DFT results

With MACE-MPA-0 (machine-learned potential), we obtain for CaCoNiAs$_{2}$ (I-4m2, tetragonal) a B$_{0}$ of 73 GPa.
With PBEsol, we obtain for FeTeO$_{4}$F (C2/c, monoclinic) (remark: not the ground state) a B$_{0}$ of 42 GPa.
Calculations on Ta$_{3}$NbC$_{4}$ (Pm-3m, cubic) with PET-OMat-S (machine-learned potential) yield a B$_{0}$ of 311 GPa.
With PET-OMat-S (machine-learned potential), we obtain for Cd$_{3}$Hg$_{3}$SeS$_{2}$Te$_{3}$ (Cm, monoclinic) a B$_{0}$ of 38 GPa.
With PBE, we obtain for ZrMoN$_{2}$ (P-6m2, hexagonal) a B$_{0}$ of 240 GPa.
With PBE, we obtain for CdMgHg2STe3 (Pm) a B$_{0}$ of 37 GPa.
With PBE, we obtain for Cu$_{3}$AgBr$_{4}$ (P-43m, cubic) a B$_{0}$ of 39 GPa.
With PET-OMAD-S (machine-learned potential), we obtain for B3C6PN2 (P1) a B$_{0}$ of 323 GPa.
Calculations on YScInN3 (Imm2) with SevenNet-l3i5 (machine-learned potential) yield a B$_{0}$ of 164 GPa.
Calculations on Sc$_{4}$InN$_{5}$ (Immm, orthorhombic) with SevenNet-l3i5 (machine-learned potential) yield a B$_{0}$ of 192 GPa.
Calculations on Mg$_{2}$Cd$_{2}$ZnHgO$_{6}$ (Cm, monoclinic) with SevenNet-0+D3(BJ) (machine-learned potential) yield a B$_{0}$ of 105 GPa.
With LDA, we obtain for Ge a B$_{0}$ of 69 GPa. In the lab, it shows a bulk modulus of 74.9 GPa (diamond structure, 295 K).
With MACE-MPA-0 (machine-learned potential), we obtain for PdPt3Ge2Si2 (Pm) a B$_{0}$ of 155 GPa.
Calculations on Pb$_{2}$ZrTiO$_{6}$ (P4mm, tetragonal) with PBEsol yield a B$_{0}$ of 113 GPa. In experiments on PbZr0.5Ti0.5O3 (alloy), the bulk modulus is 76 GPa (ceramic, sample possibly porous).
Calculations on InGaS$_{3}$ (R3c, rhombohedral) with r2SCAN yield a B$_{0}$ of 87 GPa.
With PET-OMat-S (machine-learned potential), we obtain for Ni$_{6}$PGa$_{2}$ (P-62m, hexagonal) a B$_{0}$ of 167 GPa.
With PBEsol, we obtain for Ag3Cd3Sn2 (Pmm2) a B$_{0}$ of 68 GPa.
Calculations on Ag$_{2}$CuSn (Pmm2, orthorhombic) with PBEsol yield a B$_{0}$ of 108 GPa.
Calculations on Co$_{2}$MnWP$_{2}$ (Pmn2$_{1}$, orthorhombic) with MACE-MPA-0 (machine-learned potential) yield a B$_{0}$ of 171 GPa.
With MACE-MPA-0+D3(BJ) (machine-learned potential), we obtain for Sb2SSeTe (R3m) a B$_{0}$ of 44 GPa.
Calculations on TiCrH (Amm2, orthorhombic) with PBE yield a B$_{0}$ of 166 GPa.
Calculations on Sn$_{2}$PbO$_{4}$ (P4$_{2}$/mbc, tetragonal) with MACE-MPA-0 (machine-learned potential) yield a B$_{0}$ of 42 GPa.
Calculations on CoIr (P4/mmm, tetragonal) with r2SCAN (remark: doubtful) yield a B$_{0}$ of 144 GPa.
With PBEsol, we obtain for TeSe$_{5}$ (C2, monoclinic) a B$_{0}$ of 32 GPa.
With PET-OMAD-S+D3(BJ) (machine-learned potential), we obtain for Mo$_{3}$S$_{5}$Se (Cm, monoclinic) a B$_{0}$ of 78 GPa.
With SevenNet-l3i5 (machine-learned potential), we obtain for MoMnCo$_{2}$P$_{2}$ (Pmn2$_{1}$, orthorhombic) a B$_{0}$ of 194 GPa.
Calculations on CdHg$_{3}$SeTe$_{3}$ (Cm, monoclinic) with PET-OMat-S+D3(BJ) (machine-learned potential) yield a B$_{0}$ of 39 GPa.
With PET-OMat-S (machine-learned potential), we obtain for PbGe4C5 (R3m) a B$_{0}$ of 139 GPa.
Calculations on MgCdGe2As4 (I-4) with PET-OMat-S (machine-learned potential) yield a B$_{0}$ of 50 GPa.
With PET-MAD-S 1.6 (machine-learned potential), we obtain for WC-type ZrS (P-6m2, hexagonal) a B$_{0}$ of 128 GPa.
Calculations on InGa4P3As2 (Cm) with PET-OMAD-S (machine-learned potential) yield a B$_{0}$ of 69 GPa.
Calculations on NaBiCl$_{4}$ (C2/m, monoclinic) with LDA yield a B$_{0}$ of 22 GPa.